compound	symmetry	method	result
Ca4Cu	C2/m	DFT (r2SCAN)	plasma frequency 3.10 eV; rms electron group velocity at EF 4.00 ×10⁵ m/s; ρ0λ product 21.9 ×10⁻¹⁶ Ω m²; lowest Drude plasma frequency 2.92 eV; highest plasma frequency ωp in any direction 3.31 eV; resistivity × MFP along the best axis 19.8 ×10⁻¹⁶ Ω m²
Co2LaZn5	Immm	DFT (r2SCAN)	plasma frequency 3.73 eV; rms electron group velocity at EF 4.31 ×10⁵ m/s; ρ0λ product 16.3 ×10⁻¹⁶ Ω m²; lowest Drude plasma frequency 2.94 eV; highest plasma frequency ωp in any direction 4.68 eV; resistivity × MFP along the best axis 11.0 ×10⁻¹⁶ Ω m²
AuBaPdSr	F-43m	DFT (r2SCAN)	plasma frequency 4.28 eV; rms electron group velocity at EF 5.95 ×10⁵ m/s; ρ0λ product 17.0 ×10⁻¹⁶ Ω m²
Ca4IrGa12	Im-3m	DFT (r2SCAN)	plasma frequency 4.27 eV; rms electron group velocity at EF 5.33 ×10⁵ m/s; ρ0λ product 15.9 ×10⁻¹⁶ Ω m²
CaIrSn3	I4mm	DFT (r2SCAN)	plasma frequency 3.75 eV; rms electron group velocity at EF 6.34 ×10⁵ m/s; ρ0λ product 22.9 ×10⁻¹⁶ Ω m²; lowest Drude plasma frequency 3.31 eV; highest plasma frequency ωp in any direction 4.52 eV; resistivity × MFP along the best axis 16.3 ×10⁻¹⁶ Ω m²
La2YCu9	R-3m	DFT (r2SCAN)	plasma frequency 3.09 eV; rms electron group velocity at EF 3.15 ×10⁵ m/s; ρ0λ product 17.6 ×10⁻¹⁶ Ω m²; lowest Drude plasma frequency 2.40 eV; highest plasma frequency ωp in any direction 3.39 eV; resistivity × MFP along the best axis 15.4 ×10⁻¹⁶ Ω m²
Al3Ba5Ga2Ge	P-6m2	DFT (r2SCAN)	plasma frequency 2.05 eV; rms electron group velocity at EF 4.56 ×10⁵ m/s; ρ0λ product 57.0 ×10⁻¹⁶ Ω m²; lowest Drude plasma frequency 1.50 eV; highest plasma frequency ωp in any direction 2.27 eV; resistivity × MFP along the best axis 48.4 ×10⁻¹⁶ Ω m²
Mg3Ag5	P4/mmm	DFT (r2SCAN)	plasma frequency 7.50 eV; rms electron group velocity at EF 11.8 ×10⁵ m/s; ρ0λ product 10.6 ×10⁻¹⁶ Ω m²; lowest Drude plasma frequency 6.96 eV; highest plasma frequency ωp in any direction 7.76 eV; resistivity × MFP along the best axis 9.96 ×10⁻¹⁶ Ω m²
Bi2CaPd5	I4/mmm	DFT (r2SCAN)	plasma frequency 3.61 eV; rms electron group velocity at EF 4.61 ×10⁵ m/s; ρ0λ product 19.1 ×10⁻¹⁶ Ω m²; lowest Drude plasma frequency 3.59 eV; highest plasma frequency ωp in any direction 3.62 eV; resistivity × MFP along the best axis 17.3 ×10⁻¹⁶ Ω m²
Ge3Ir4NbY2	P-4m2	DFT (r2SCAN)	plasma frequency 2.35 eV; rms electron group velocity at EF 2.66 ×10⁵ m/s; ρ0λ product 26.1 ×10⁻¹⁶ Ω m²; lowest Drude plasma frequency 1.48 eV; highest plasma frequency ωp in any direction 2.68 eV; resistivity × MFP along the best axis 20.4 ×10⁻¹⁶ Ω m²
LaZn2Al2	I4/mmm	DFT (r2SCAN)	plasma frequency 5.08 eV; rms electron group velocity at EF 8.36 ×10⁵ m/s; ρ0λ product 16.5 ×10⁻¹⁶ Ω m²; lowest Drude plasma frequency 4.87 eV; highest plasma frequency ωp in any direction 5.18 eV; resistivity × MFP along the best axis 16.2 ×10⁻¹⁶ Ω m²
MgYZr2	P4mm	DFT (r2SCAN)	plasma frequency 3.03 eV; rms electron group velocity at EF 2.94 ×10⁵ m/s; ρ0λ product 17.2 ×10⁻¹⁶ Ω m²; lowest Drude plasma frequency 2.37 eV; highest plasma frequency ωp in any direction 3.31 eV; resistivity × MFP along the best axis 14.4 ×10⁻¹⁶ Ω m²
AuBaSn3	I4mm	DFT (r2SCAN)	plasma frequency 4.51 eV; rms electron group velocity at EF 9.84 ×10⁵ m/s; ρ0λ product 25.9 ×10⁻¹⁶ Ω m²; lowest Drude plasma frequency 2.23 eV; highest plasma frequency ωp in any direction 5.30 eV; resistivity × MFP along the best axis 19.5 ×10⁻¹⁶ Ω m²
Bi2Cs2Tl	C2/c	r2SCAN+rVV10	plasma frequency 1.74 eV; rms electron group velocity at EF 4.90 ×10⁵ m/s; ρ0λ product 94.8 ×10⁻¹⁶ Ω m²; lowest Drude plasma frequency 1.12 eV; highest plasma frequency ωp in any direction 2.44 eV; resistivity × MFP along the best axis 57.9 ×10⁻¹⁶ Ω m²
AgCu3P4Sr2	P-4m2	DFT (r2SCAN)	plasma frequency 4.26 eV; rms electron group velocity at EF 5.68 ×10⁵ m/s; ρ0λ product 17.0 ×10⁻¹⁶ Ω m²; lowest Drude plasma frequency 2.29 eV; highest plasma frequency ωp in any direction 4.96 eV; resistivity × MFP along the best axis 12.7 ×10⁻¹⁶ Ω m²
IrPd2V	Ama2	DFT (r2SCAN)	plasma frequency 2.38 eV; rms electron group velocity at EF 1.86 ×10⁵ m/s; ρ0λ product 17.7 ×10⁻¹⁶ Ω m²; lowest Drude plasma frequency 1.29 eV; highest plasma frequency ωp in any direction 3.05 eV; resistivity × MFP along the best axis 11.3 ×10⁻¹⁶ Ω m²
Ca2PdSi3	Fmmm	DFT (r2SCAN)	plasma frequency 3.21 eV; rms electron group velocity at EF 4.95 ×10⁵ m/s; ρ0λ product 24.8 ×10⁻¹⁶ Ω m²; lowest Drude plasma frequency 2.17 eV; highest plasma frequency ωp in any direction 3.81 eV; resistivity × MFP along the best axis 18.0 ×10⁻¹⁶ Ω m²
Sc2Fe	I4/mmm	DFT (r2SCAN)	plasma frequency 1.85 eV; rms electron group velocity at EF 2.82 ×10⁵ m/s; ρ0λ product 44.7 ×10⁻¹⁶ Ω m²; lowest Drude plasma frequency 1.22 eV; highest plasma frequency ωp in any direction 2.69 eV; resistivity × MFP along the best axis 22.9 ×10⁻¹⁶ Ω m²
BiGaSnTe	R3m	r2SCAN+rVV10	plasma frequency 0.57 eV; rms electron group velocity at EF 3.22 ×10⁵ m/s; ρ0λ product 504 ×10⁻¹⁶ Ω m²; lowest Drude plasma frequency 0.51 eV; highest plasma frequency ωp in any direction 0.68 eV; resistivity × MFP along the best axis 365 ×10⁻¹⁶ Ω m²
Si4Sr5	C2/m	DFT (r2SCAN)	plasma frequency 1.57 eV; rms electron group velocity at EF 2.95 ×10⁵ m/s; ρ0λ product 63.6 ×10⁻¹⁶ Ω m²; lowest Drude plasma frequency 1.18 eV; highest plasma frequency ωp in any direction 1.87 eV; resistivity × MFP along the best axis 47.3 ×10⁻¹⁶ Ω m²
Mg6PdGa2	P-62m	DFT (r2SCAN)	plasma frequency 5.35 eV; rms electron group velocity at EF 7.57 ×10⁵ m/s; ρ0λ product 14.3 ×10⁻¹⁶ Ω m²; lowest Drude plasma frequency 5.11 eV; highest plasma frequency ωp in any direction 5.78 eV; resistivity × MFP along the best axis 13.3 ×10⁻¹⁶ Ω m²
Ca3HfN8Ta3	R-3m	DFT (r2SCAN)	plasma frequency 3.15 eV; rms electron group velocity at EF 5.74 ×10⁵ m/s; ρ0λ product 28.5 ×10⁻¹⁶ Ω m²; lowest Drude plasma frequency 2.89 eV; highest plasma frequency ωp in any direction 3.27 eV; resistivity × MFP along the best axis 26.9 ×10⁻¹⁶ Ω m²
Ca3Se8Y4	C2/m	r2SCAN+rVV10	plasma frequency 3.40 eV; rms electron group velocity at EF 7.03 ×10⁵ m/s; ρ0λ product 30.0 ×10⁻¹⁶ Ω m²; lowest Drude plasma frequency 3.15 eV; highest plasma frequency ωp in any direction 3.58 eV; resistivity × MFP along the best axis 27.9 ×10⁻¹⁶ Ω m²
Nb6WMo5	Immm	DFT (r2SCAN)	plasma frequency 7.74 eV; rms electron group velocity at EF 8.33 ×10⁵ m/s; ρ0λ product 7.14 ×10⁻¹⁶ Ω m²; lowest Drude plasma frequency 7.27 eV; highest plasma frequency ωp in any direction 8.19 eV; resistivity × MFP along the best axis 6.42 ×10⁻¹⁶ Ω m²
Fe2Ge7Sc3	Cmmm	DFT (r2SCAN)	plasma frequency 2.58 eV; rms electron group velocity at EF 2.97 ×10⁵ m/s; ρ0λ product 23.9 ×10⁻¹⁶ Ω m²; lowest Drude plasma frequency 1.86 eV; highest plasma frequency ωp in any direction 3.07 eV; resistivity × MFP along the best axis 17.9 ×10⁻¹⁶ Ω m²
H4Na3Pt	Cmcm	DFT (r2SCAN)	plasma frequency 3.06 eV; rms electron group velocity at EF 7.00 ×10⁵ m/s; ρ0λ product 38.3 ×10⁻¹⁶ Ω m²; lowest Drude plasma frequency 1.38 eV; highest plasma frequency ωp in any direction 4.82 eV; resistivity × MFP along the best axis 16.8 ×10⁻¹⁶ Ω m²
CHf3P2	P-3m1	DFT (r2SCAN)	plasma frequency 5.08 eV; rms electron group velocity at EF 7.25 ×10⁵ m/s; ρ0λ product 14.5 ×10⁻¹⁶ Ω m²; lowest Drude plasma frequency 4.76 eV; highest plasma frequency ωp in any direction 5.23 eV; resistivity × MFP along the best axis 14.0 ×10⁻¹⁶ Ω m²
Hf3Ir2Rh	P4/mmm	DFT (r2SCAN)	plasma frequency 6.25 eV; rms electron group velocity at EF 6.38 ×10⁵ m/s; ρ0λ product 8.30 ×10⁻¹⁶ Ω m²; lowest Drude plasma frequency 4.55 eV; highest plasma frequency ωp in any direction 6.94 eV; resistivity × MFP along the best axis 6.67 ×10⁻¹⁶ Ω m²
RaMg3Pb2	C2/m	DFT (r2SCAN)	plasma frequency 1.91 eV; rms electron group velocity at EF 4.14 ×10⁵ m/s; ρ0λ product 63.0 ×10⁻¹⁶ Ω m²; lowest Drude plasma frequency 1.53 eV; highest plasma frequency ωp in any direction 2.39 eV; resistivity × MFP along the best axis 49.6 ×10⁻¹⁶ Ω m²
CrCuNaTe3	P2_1/m	r2SCAN+rVV10	plasma frequency 2.35 eV; rms electron group velocity at EF 4.27 ×10⁵ m/s; ρ0λ product 41.1 ×10⁻¹⁶ Ω m²; lowest Drude plasma frequency 0.62 eV; highest plasma frequency ωp in any direction 3.37 eV; resistivity × MFP along the best axis 20.6 ×10⁻¹⁶ Ω m²
Sc6PtGe2Se3	C2/m	DFT (r2SCAN)	plasma frequency 2.18 eV; rms electron group velocity at EF 2.93 ×10⁵ m/s; ρ0λ product 33.9 ×10⁻¹⁶ Ω m²; lowest Drude plasma frequency 1.82 eV; highest plasma frequency ωp in any direction 2.49 eV; resistivity × MFP along the best axis 27.2 ×10⁻¹⁶ Ω m²
Ga3PtSr	Cmcm	DFT (r2SCAN)	plasma frequency 4.01 eV; rms electron group velocity at EF 6.81 ×10⁵ m/s; ρ0λ product 22.3 ×10⁻¹⁶ Ω m²; lowest Drude plasma frequency 3.71 eV; highest plasma frequency ωp in any direction 4.22 eV; resistivity × MFP along the best axis 21.1 ×10⁻¹⁶ Ω m²